DFT results

Within LAK + Landauer transport, the silicon-containing [11̄0] symmetric tilt boundary Σ11(113) in bcc molybdenum (substitutional at Mo site, 3.04 solute atoms/nm²) (remark: the same calculation in r2SCAN missed its lab check on pure metals' clean boundaries; may not be converged) is found to have an added area-specific resistance vs. the undoped boundary of 0.291 fΩ m², an AR of 1.20 fΩ m², an electron reflection coefficient R (mean) of 58.6 % and a Landauer conductance per unit area of 0.4876 ×10¹⁵ S/m².
Mg-doped Σ5 (310)[001] symmetric tilt grain boundary in fcc Cu (substitutional at Cu site, 4.95 solute atoms/nm²) was studied in LAK + Landauer transport (remark: the same calculation in r2SCAN missed its lab check on pure metals' clean boundaries; may not be converged), where its added area-specific resistance vs. the undoped boundary equals -0.001 fΩ m², its AR equals 0.156 fΩ m², its electron reflection coefficient R (mean) equals 15.1 % and its Landauer conductance per unit area equals 0.9700 ×10¹⁵ S/m².